First-principles data

GGA-PBEsol gives Au₂Br₂Cl₂Hg (No. 5) a volume of 28 Å^3/atom.
HISS+SOC gives Ir₆NbW (No. 187) a volume of 14 Å^3/atom.
r2SCAN+SOC predicts that LuAu4In (Cmmm) has a volume of 19 Å^3/atom.
r2SCAN+SOC predicts that CoNiSi₂ (No. 26) has a volume of 12 Å^3/atom.
r²SCAN gives SSe₄Sr₅ (No. 139) (P = 4 GPa) a lowest q = 0 optical phonon frequency ν_opt (minus sign if imaginary) of 43.45 cm-1, a mean electronic dielectric constant ε∞ of 4.768, a direction-averaged n(0) of 2.184 and a birefringence n∥ − n⊥ relative to the optic axis of -0.002.
PET-OMAD-S (machine-learned potential) predicts that AsGa₂In₂P₃ (No. 35) has a volume of 23 Å^3/atom.
rSCAN predicts that H₆HfK₂ (No. 189) has a heat of formation of -0.4 eV per atom.
GGA-PBEsol gives LaBiSc2O6 (Imm2) (remark: without LO-TO splitting) a maximum zone-center phonon frequency (no LO-TO splitting) of 676 cm-1.
GGA-PBEsol predicts that Hf₂Pd₃Zn₆Zr (No. 44) has a heat of formation of -0.4 eV per atom.
EV93 gives Hf₂PtSe₈Sn (No. 156) a conduction-band effective mass of 0.48 m_0.
r²SCAN predicts that GaInPSb (No. 156) (remark: without LO-TO splitting) has a maximum zone-center phonon frequency (no LO-TO splitting) of 330 cm-1.
GGA-PBEsol gives AlBi₂FO₄ (No. 12) an ε(0) of 33.
PBEsol+DMFT predicts that AlBiLaO₆Ru (No. 146) (P = 12 GPa) has a largest screened d-shell local moment in the paramagnetic phase of 0.877 Bohr magnetons and a highest instantaneous on-site magnetic moment of the d electrons of 1.365 Bohr magnetons.
HSE predicts that PdAu2Zn2 (R-3m) has a volume of 16 Å^3/atom.
HLE17 predicts that Cl₆STl₂ (No. 71) has a calculated electronic band gap of 2.3 eV.
rVV10 gives Cd₂S₃Sn₂Te (No. 38) a volume of 26 Å^3/atom.